| compound | system | method | remark | result |
|---|---|---|---|---|
| MoCl on Mo(110) | - | optB88-vdW//rev-vdW-DF2 | the same calculation in rev-vdW-DF2 missed its lab check | formation energy with Mo(s), HCl(g) and H2(g) as reference states -0.87 eV |
| SiH adsorbed on the Ru(0001) surface precovered with 11.8 × 10^14 F atoms/cm² | 1.02 nm² of surface per periodic cell | optB88-vdW//rev-vdW-DF2 | the same calculation in rev-vdW-DF2 missed its lab check on clean surfaces; an adsorbed state may be short-lived | formation energy w.r.t. SiH4(g) + H2(g) -0.31 eV; adsorption energy penalty vs. the clean surface (positive = weaker binding) 1.20 eV |